DFT results

Ni5Ga4Al [P4/mmm, No. 123] by hybrid DFT (HSE06) -> electronic density of states near the Fermi level (within about 0.2 eV) 0.278 states/eV per atom
MgAlB4 [P6/mmm, No. 191], (11-20) face, d_slab = 9.1 Å by hybrid DFT (HSE06) -> electronic density of states near the Fermi level (within about 0.2 eV) 0.134 states/eV per atom
Hf2Au3 [P4/nmm, No. 129], (100) face, d_slab = 5.3 Å by DFT (PBEsol) -> electronic density of states near the Fermi level (within about 0.2 eV) 0.807 states/eV per atom
YScPd4Sn2 [R-3m], (11-20) surface, 6.9 Å film by hybrid DFT (HSE06) -> electronic density of states near the Fermi level (within about 0.2 eV) 0.347 states/eV per atom